Simulation summary

La2MnAgAs2O2 in P-4m2, neutral As vacancy, As-rich by r²SCAN -> E_f (unrelaxed) 1.95 eV, change in net magnetisation 1 μB